First-principles data

Crystal; Functional; Shortest bond from adsorbate Rh to surface Rh [Å]; Shortest bond from adsorbate Cl to surface Rh [Å]; Shortest bond from adsorbate H to surface Rh [Å]; Rh-Cl bond length within the adsorbate [Å]; Rh-H bond length within the adsorbate [Å]
RhHCl₂(ads) on Rh(111); rev-vdW-DF2; 2.50; 2.40; 1.91; 2.33; 1.81